- AgSe5 (space group C2): r2SCAN net magnetic moment 0.00 μB/atom
- Ag3VO4 (space group P-43n): r2SCAN formation energy -1.23 eV/atom
- RbBa4Sb3O (space group I4/mcm): r2SCAN+rVV10 bulk modulus 28 GPa
- Fe4Ni5Ge3 (space group I-4m2, No. 119): r2SCAN net magnetic moment 1.06 μB/atom